Simulation summary

- tetragonal WCrN (P4/nmm, #129): GGA-PBEsol density of states within about 0.2 eV of the Fermi energy 0.493 states/eV per atom, Voigt–Reuss–Hill shear modulus 162.2 GPa, E_Hill 420.9 GPa, C11 591.7 GPa, C12 337.5 GPa, C13 176.7 GPa
- hexagonal KIO3 (potassium iodate) (P63, #173): HSE calculated electronic band gap 5.92 eV; vs measured: KIO3 (P1): optical gap 4.02 eV (single crystal, 298 K, optical absorption edge)
- monoclinic Tl2In3Cl2Br3 (Cm, #8): GGA-PBEsol (remark: doubtful: the cell and its end members may not have kept one structure) Tl5Cl2Br3–In5Cl2Br3 mixing energy (C2/m endmembers as reference) 0.769 meV atom⁻¹
- orthorhombic Mo2Nb2CN3 (Pmm2, #25): PET-OMat-S (machine-learned potential) Voigt–Reuss–Hill shear modulus 210.9 GPa, E_Hill 522.5 GPa, Voigt-Reuss-Hill Poisson ratio ν_VRH 0.239, longitudinal sound speed in the polycrystalline material 8.560 km/s, polycrystalline shear wave velocity 5.014 km/s, Debye temperature (elastic) 751.5 K
- rhombohedral AuInSn (R-3m, #166): GGA-PBEsol heat of formation -0.21 eV/atom
- tetragonal ordered In0.5Sc0.5BN2 (I-42m, #121): DD-RSH-CAM calculated lowest direct band-gap energy E_dir 3.824 eV
- rhombohedral In3Ga2AsBi4 (R3m, #160): HSE calculated electronic band gap 0.00 eV
- rhombohedral ordered Mg0.25Cd0.5Zn0.25Se (R3m, #160): HSE (remark: without LO-TO splitting) maximum zone-center phonon frequency (no LO-TO splitting) 304 cm^-1
- orthorhombic SrMg2Ti2O7 (Imm2, #44): RS-DDH calculated electronic band gap 4.27 eV
- rhombohedral Sc4In2YN7 (R3m, #160): GGA-PBEsol heat of formation -1.36 eV/atom
- triclinic CaZrPbO5 (P-1, #2), uniaxially strained by -1.2% along [100]: PET-OMAD-S (machine-learned potential) strain energy per atom 0.836 meV atom⁻¹, uniaxial stress (tension positive) -1.593 GPa
- cubic Ti3TaO (Pm-3m, #221): N12 Voigt-Reuss-Hill Poisson ratio ν_VRH 0.350, longitudinal sound speed in the polycrystalline material 5.636 km/s, polycrystalline shear wave velocity 2.706 km/s, Debye temperature (elastic) 375.6 K